a search for hops corrected in HSE06 (with a learned potential, which alone relaxed some or all structures) gives LiMnO2 (space group I41/a) (ion: Li, by: vacancy, directions: 3) a Li vacancy migration barrier for 3D diffusion (HSE06) of 0.21 eV.